First-principles data

| Crystal | Space group | System | Theory | Magnetic moment per atom [Bohr magnetons per atom] |
|---|---|---|---|---|
| L12 Ni3Fe | Pm-3m | (111) surface, 4.0 Å film | DFT-PBEsol | 1.2 |